r²SCAN gives Ni12Sc (I4/mmm, #139) an average Bader volume of Sc of 10.4 Å³ and an average Bader volume of Ni of 11.6 Å³. r2SCAN+rVV10 gives LaK2RbI6 (R3, #146) a Rb-site V_zz of 1.47 ×10²¹ V/m², an asymmetry parameter of the electric field gradient at Rb of 0.00, an absolute value of the nuclear quadrupole coupling constant of rubidium of 4.76 MHz, a highest-frequency Rb NQR line of 2.38 MHz, a La-site V_zz of -0.86 ×10²¹ V/m² and an asymmetry parameter of the electric field gradient at La of 0.00.